According to rev-vdW-DF2//r2SCAN+rVV10, NH3 adsorbed on a full inhibitor layer of acetylacetone (enol) (bound by Hacac → C5H7O2* + ½ H2; 2.7 per nm²) on bare W(110) slab (lateral cell area: 1.48 nm²) (remark: r2SCAN+rVV10 missed its lab check on layers' densities and losses) has a non-dissociative adsorption energy (negative if bound) of -0.36 eV. At the HSE06-D3(BJ)//r2SCAN+rVV10 level, H2O adsorbed on a full inhibitor layer of acetic acid (bound by AcOH + OH* → C2H3O2* + H2O; 3.4 per nm²) on amorphous SiO2 with 4.1 OH per nm² (1.45 nm² cell) (remark: r2SCAN+rVV10 missed its lab check on layers' densities and losses; one patch of a glass that a learned potential made; the slab has a lower form) shows a non-dissociative adsorption energy (negative if bound) of -0.53 eV. According to ωB97M-V//r2SCAN+rVV10, tricarbonyl(trimethylenemethane)ruthenium adsorbed on a full inhibitor layer of butanoic acid (bound by nPrCOOH + NH2* → C4H7O2* + NH3; 4.3 per nm²), less one molecule per cell, on a-Si3N4 with 4.3 NH2/nm² and 4.3 NH/nm² (lateral cell area: 1.16 nm²) (remark: not checked against measurements; one patch of a glass that a learned potential made; the slab has a lower form) has a non-dissociative adsorption energy (negative if bound) of -0.66 eV. At the r2SCAN+rVV10 level, HfCl4 adsorbed on a full inhibitor layer of C6H6 (bound by C6H6 → C6H6*; 2.5 per nm²) on bare Ru(0001) slab (lateral cell area: 1.57 nm²) (remark: not checked against measurements) shows a non-dissociative adsorption energy (negative if bound) of -0.58 eV. At the rev-vdW-DF2//r2SCAN+rVV10 level, bis(cyclopentadienyl)ruthenium adsorbed on a full inhibitor layer of butanethiol (bound by BuSH → C4H9S* + ½ H2; 5.6 per nm²) on clean (100) surface of TiN (lateral cell area: 1.78 nm²) (remark: not checked against measurements; the reference layer relaxed to a lower form) shows a non-dissociative adsorption energy (negative if bound) of -0.39 eV.